Within r2SCAN+rVV10, Y2BaS4(001) (Pnma) (terminated by S over BaS) is found to have a surface energy per unit area of 0.83 J/m². A Va_O center in monoclinic lanthanum dititanate (Wyck. 2a, frac. coords. 0.4 0.76 0.06) was studied in r2SCAN with HSE06 band edges (remark: further charges may be stable), where its ZPL energy for hole capture by the +1 charge state equals 3.83 eV, its E_rel (h⁺ capture at q = +1) equals 0.91 eV, its average phonon energy for hole capture in charge state +1 equals 67 meV, its lower limit on the Huang–Rhys factor for hole capture by a center of charge +1 equals 13.6, its classical nonradiative hole-trapping barrier (defect charge +1 before capture) equals 2.32 eV and its PL peak position for radiative hole capture by the +1 charge state equals 2.91 eV. Within DFT-r2SCAN, InCu4Tb(110) (F-43m) (terminated by half a plane of Cu over TbCu2In) is found to have a surface energy per unit area of 1.56 J/m². A random alloy of GaSb0.489As0.511 (F-43m) was studied in r2SCAN+rVV10, where its E_mix equals 25.4 meV atom⁻¹, its symmetric Margules parameter W equals 0.203 eV per shared site, its density equals 5.50 g cm⁻³ and its volume in excess of the Vegard's law prediction equals 0.0 %.